First-principles data

Task: estimate the r²SCAN-D4/SMD//B3LYP-D4 result for the aqueous cleavage of the Ga-O bond of Ga(OH)2(H2O)-OSn(OH)3 (a cluster model of an oxide of In, Ga, Zn or Sn, such as IGZO or ITO) by HF with H3O⁺ (3 further explicit waters, etchant at 1 mol/L, its parts already together, a path on which the metal first binds the new group) (remark: this method missed its lab check; the metal has fewer neighbors than in many solids, so may react far more easily than its film; the metal may hold too few waters; ωB97M-V's barriers on metals are below measured ones; forms with a further bridge, which can be much lower, were left out).
Answer: maximum Gibbs energy rise from the reactants or any minimum to a later transition state at 25 °C 48.4 kJ/mol and base-10 logarithm of the per-bond Eyring rate in s⁻¹ at 25 °C and a pre-associated etchant concentration of 1 mol L⁻¹ 4.3

Q: What does LC-ωPBE-D3(BJ)/SMD//B3LYP-D4 give for aqueous-phase HF2⁻ attack cleaving the B–O linkage of a B(OH)2-OSi(OH)3 cluster representing borosilicate glass (no further explicit waters, etchant at 1 mol/L, associative path) (remark: this method missed its lab check; with so few waters the barrier may be far off)?
A: The maximum Gibbs energy rise from the reactants or any minimum to a later transition state at 25 °C is 59.5 kJ/mol and the log10 of the per-bond transition state theory rate in s⁻¹ at 25 °C in 1 M etchant is 2.4.

Q: What does ωB97M-V/C-PCM//B3LYP-D4 give for the oxidation of the Si–Ge bond in the SiGe cluster model SiH2(GeH3)-GeH3 by H2O2 in aqueous solution (4 further explicit waters, etchant at 1 mol/L, an alternative to the lowest path found, multistep oxidation) (remark: this method missed its lab check; ωB97M-V's barriers for Ge and SiGe are far above those from measured etch rates)?
A: The maximum Gibbs energy rise from the reactants or any minimum to a later transition state at 25 °C is 143.6 kJ/mol.

Task: estimate the ωB97M-V/C-PCM//B3LYP-D4 result for the reaction in which H3PO4 cleaves the Ti–N bond of TiF3-NHTi(OH)3, a model fragment of an oxidised titanium nitride surface, in an aqueous medium (3 further explicit waters, etchant at 1 mol/L, a path on which the metal first binds the new group) (remark: this method missed its lab check; rough, as its top isn't a saddle; the metal has fewer neighbors than in many solids, so may react far more easily than its film; the metal may hold too few waters; ωB97M-V's barriers on metals are below measured ones; forms with a further bridge, which can be much lower, were left out).
Answer: maximum Gibbs energy rise from the reactants or any minimum to a later transition state at 25 °C 31.9 kJ/mol and log10 of the per-bond transition state theory rate in s⁻¹ at 25 °C in 1 M etchant 7.2

Q: What does DLPNO-CCSD(T)/CBS//B3LYP-D4 plus ωB97M-V/SMD solvation give for the reaction of the F⁻ anion with the silicon nitride model compound SiF3-N(SiH3)2 to break the Si–N bond under aqueous conditions (1 further explicit water, etchant at 1 mol/L, an alternative to the lowest path found, associative path) (remark: this method missed its lab check; rough, as a constrained structure stands in for a saddle; with so few waters the barrier may be far off; ωB97M-V's Si-N barriers are far below those from measured etch rates)?
A: The maximum Gibbs energy rise from the reactants or any minimum to a later transition state at 25 °C is 78.7 kJ/mol.

Q: What does ωB97M-V/SMD//B3LYP-D4 give for the aqueous cleavage of the Cd-Te bond of Cd(OH)(H2O)2-TeH (a cluster model of CdTe) by acid hydrolysis with H3O⁺ (3 further explicit waters, etchant at 1 mol/L, hydrolysis) (remark: this method missed its lab check; the metal has fewer neighbors than in many solids, so may react far more easily than its film; the metal may hold too few waters; ωB97M-V's barriers on metals are below measured ones)?
A: The maximum Gibbs energy rise from the reactants or any minimum to a later transition state at 25 °C is 46.6 kJ/mol and the log10 of the per-bond transition state theory rate in s⁻¹ at 25 °C in 1 M etchant is 4.6.

Task: estimate the ωB97M-V/SMD//B3LYP-D4 result for the aqueous cleavage of the Si-O bond of Si(OH)F2-OH by HF2⁻ with NH4⁺ (3 further explicit waters, etchant at 1 mol/L, its parts already together, associative path) (remark: this method missed its lab check).
Answer: maximum Gibbs energy rise from the reactants or any minimum to a later transition state at 25 °C 33.3 kJ/mol and base-10 logarithm of the per-bond Eyring rate in s⁻¹ at 25 °C and a pre-associated etchant concentration of 1 mol L⁻¹ 7.0

Q: What does LC-ωPBE-D3(BJ)/SMD//B3LYP-D4 give for the aqueous reaction of water with the TiO2 model cluster Ti(OH)2F-OTi(OH)3 that breaks the Ti–O bond (3 further explicit waters, in pure water, hydrolysis) (remark: this method missed its lab check; the metal has fewer neighbors than in many solids, so may react far more easily than its film; the metal may hold too few waters; ωB97M-V's barriers on metals are below measured ones; forms with a further bridge, which can be much lower, were left out)?
A: The maximum Gibbs energy rise from the reactants or any minimum to a later transition state at 25 °C is 34.4 kJ/mol and the log10 of the Eyring rate constant per bond (s⁻¹) in pure water at 25 °C is 6.8.

Task: estimate the ωB97M-V/C-PCM//B3LYP-D4 result for the Si(OH)3-CH2F cluster (modelling a low-k film, as deposited or after a plasma) undergoing Si-C bond cleavage by F⁻ in water (3 further explicit waters, etchant at 1 mol/L, associative path) (remark: this method missed its lab check).
Answer: maximum Gibbs energy rise from the reactants or any minimum to a later transition state at 25 °C 118.9 kJ/mol and log10 of the per-bond transition state theory rate in s⁻¹ at 25 °C in 1 M etchant -8.0

Task: estimate the ωB97M-V/SMD//B3LYP-D4 result for the breaking of the Si-O bond of Si(NH2)3-OSiH3 by a pair of HF in water (silicon oxynitride cluster model) (3 further explicit waters, etchant at 1 mol/L, its parts already together, associative path) (remark: this method missed its lab check; probably overstates the barrier, as another protonated group would leave first).
Answer: maximum Gibbs energy rise from the reactants or any minimum to a later transition state at 25 °C 75.9 kJ/mol and base-10 logarithm of the per-bond Eyring rate in s⁻¹ at 25 °C and a pre-associated etchant concentration of 1 mol L⁻¹ -0.5

Q: What does ωB97M-V/C-PCM//B3LYP-D4 give for the aqueous oxidation of the Si-P bond of SiH2(OH)-PH2 (a cluster model of phosphorus-doped silicon) by H2SO5 (3 further explicit waters, etchant at 1 mol/L, its parts already together, an alternative to the lowest path found, multistep oxidation) (remark: this method missed its lab check)?
A: The maximum Gibbs energy rise from the reactants or any minimum to a later transition state at 25 °C is 89.1 kJ/mol.

Q: What does ωB97M-V/C-PCM//B3LYP-D4 give for the aqueous TiF3-OTi(OH)3 + HF2⁻ reaction (Ti–O cleavage, TiO2 cluster model) (3 further explicit waters, etchant at 1 mol/L, an alternative to the lowest path found, a path on which the metal first binds the new group) (remark: this method missed its lab check; the metal has fewer neighbors than in many solids, so may react far more easily than its film; the metal may hold too few waters; ωB97M-V's barriers on metals are below measured ones; forms with a further bridge, which can be much lower, were left out)?
A: The maximum Gibbs energy rise from the reactants or any minimum to a later transition state at 25 °C is 79.5 kJ/mol.

Task: estimate the ωB97M-V/C-PCM//B3LYP-D4 result for the Ge-Si hydrolysis step in acidic wet etching of SiGe (modeled by the Ge(SiH3)3-SiH3 cluster) with aqueous H3O⁺ (3 further explicit waters, etchant at 1 mol/L, an alternative to the lowest path found, direct path with no adduct) (remark: this method missed its lab check; ωB97M-V's barriers for Ge and SiGe are far above those from measured etch rates).
Answer: maximum Gibbs energy rise from the reactants or any minimum to a later transition state at 25 °C 210.5 kJ/mol

Q: What does ωB97M-V/SMD//B3LYP-D4 give for the aqueous cleavage of the In-O bond of In(OH)2(H2O)-OZn(OH)(H2O)2 (a cluster model of an oxide of In, Ga, Zn or Sn, such as IGZO or ITO) by HF (3 further explicit waters, etchant at 1 mol/L, a path on which the metal first binds the new group) (remark: this method missed its lab check; the metal has fewer neighbors than in many solids, so may react far more easily than its film; the metal may hold too few waters; ωB97M-V's barriers on metals are below measured ones; forms with a further bridge, which can be much lower, were left out)?
A: The maximum Gibbs energy rise from the reactants or any minimum to a later transition state at 25 °C is 34.7 kJ/mol and the log10 of the per-bond transition state theory rate in s⁻¹ at 25 °C in 1 M etchant is 6.7.

Q: What does ωB97M-V/C-PCM//B3LYP-D4 give for the breaking of the Sc-O bond in a cluster model of Sc2O3, ScCl2(H2O)-OSc(OH)2(H2O), by HF with H3O⁺ participation in the aqueous phase (3 further explicit waters, etchant at 1 mol/L, its parts already together, a path on which the metal first binds the new group) (remark: this method missed its lab check; the metal has fewer neighbors than in many solids, so may react far more easily than its film; the metal may hold too few waters; ωB97M-V's barriers on metals are below measured ones; forms with a further bridge, which can be much lower, were left out)?
A: The maximum Gibbs energy rise from the reactants or any minimum to a later transition state at 25 °C is 35.7 kJ/mol and the base-10 logarithm of the per-bond Eyring rate in s⁻¹ at 25 °C and a pre-associated etchant concentration of 1 mol L⁻¹ is 6.5.

Task: estimate the DLPNO-CCSD(T)/CBS//B3LYP-D4 plus ωB97M-V/SMD solvation result for the aqueous SiF3-NHBH2 + HF2⁻ reaction (Si–N cleavage, SiBN cluster model) (3 further explicit waters, etchant at 1 mol/L, associative path) (remark: this method missed its lab check; ωB97M-V's Si-N barriers are far below those from measured etch rates).
Answer: maximum Gibbs energy rise from the reactants or any minimum to a later transition state at 25 °C 47.9 kJ/mol and log10 of the per-bond transition state theory rate in s⁻¹ at 25 °C in 1 M etchant 4.4